{"formula": "amorphous Ga-Zn mixed oxide with a molar Ga-to-Zn ratio of 1:1", "case": "Zn atom (neighbours O at 1.97, 2.01 and 2.11 Å; H at 1.66 Å; nearest metal Zn at 2.64 Å; 1.66 Å from the defect) at interstitial H (charge -1; as H on metal; nearest metals Zn at 1.7 Å, Zn at 1.9 Å, Zn at 2.3 Å, Zn at 2.8 Å and Zn at 3.0 Å)", "xc": "r2SCAN ΔSCF", "remark": "not checked against measurements; a learned potential made the glass; usually not the lowest form at this charge; includes a lasting rearrangement of the glass; without the cell's charged background, about 0.2 eV higher per unit of positive charge", "Zn 2p core-level shift (CLS) from the mean Zn binding energy in the pristine film [eV]": 0.40}